First-principles data

DFT-PBEsol gives a neutral Y interstitial in Y8As3Te4Se (R-3m, rhombohedral) (pure-element reservoirs, 32-atom supercell) a ΔE_f of 4.54 eV.

PET-OMat-S (machine-learned potential) gives a neutral vacant Co site in Ta-Co-Ni compound TaCo2Ni (P4/mmm, tetragonal) (pure-element reservoirs, 32-atom supercell) a ΔE_f of 1.75 eV.

rMS-RPBEl gives a neutral vacant As site (site 4 of 4) in As8Te3 (C2/m, monoclinic) (Te-rich environment, 33 atoms per supercell) (remark: doubtful: it includes the strain energy of another functional's geometry) a ΔE_f of 1.44 eV.

DFT (LDA) gives a neutral In interstitial in Ca-Rh-In compound Ca2RhIn3 (P6_3/mmc, hexagonal) (pure-element reservoirs, 36-atom supercell) (remark: doubtful: it includes the strain energy of another functional's geometry) a ΔE_f of 0.84 eV.

hybrid DFT (HSE06) gives a neutral Pt vacancy in Pt3In (P63/mmc) (24-atom cell, In-rich) (remark: doubtful: it includes the strain energy of another functional's geometry) a ΔE_f of 0.42 eV.

r²SCAN+SOC predicts that a neutral C vacancy (site 6 of 8) in TaSiC2 (R3m) (48-atom cell, from the pure elements) (remark: doubtful: it includes the strain energy of another functional's geometry) has a ΔE_f of 0.83 eV.

TPSS predicts that a neutral vacant Al site (site 5 of 6) in ordered Sc0.125Ga0.125Al0.75N (Pm, monoclinic) (pure-element reservoirs, 32-atom supercell) (remark: doubtful: it includes the strain energy of another functional's geometry) has a ΔE_f of 8.97 eV.

mBEEF predicts that a neutral Sb vacancy (site 1 of 4) in Ga5AlSb6 (Pmm2) (24-atom cell, from the pure elements) (remark: doubtful: it includes the strain energy of another functional's geometry) has a ΔE_f of 3.22 eV.

hybrid DFT (HSE06) predicts that a neutral vacant Ba site in barium lanthanum cobalt oxide (Ba2La2Co4O11) (Pmmm, orthorhombic) (pure-element reservoirs, 38-atom supercell) (remark: doubtful: it includes the strain energy of another functional's geometry) has a ΔE_f of 7.34 eV.

PET-MAD-S 1.6+D3(BJ) (machine-learned potential) predicts that a neutral Te antisite on the Br site in SbTeBr (C2/m, monoclinic) (pure-element reservoirs, 36-atom supercell) has a ΔE_f of 0.98 eV.

MACE-MPA-0 (machine-learned potential) predicts that a neutral vacant Mo site in zirconium molybdenum nitride (Zr2MoN3) (C2/m, monoclinic) (pure-element reservoirs, 36-atom supercell) has a ΔE_f of 0.25 eV.

hybrid DFT (HSE06) predicts that a neutral As antisite on the P site in ordered HfSb0.5As0.25P0.25 (P-3m1, trigonal) (pure-element reservoirs, 32-atom supercell) (remark: doubtful: it includes the strain energy of another functional's geometry) has a ΔE_f of 0.66 eV.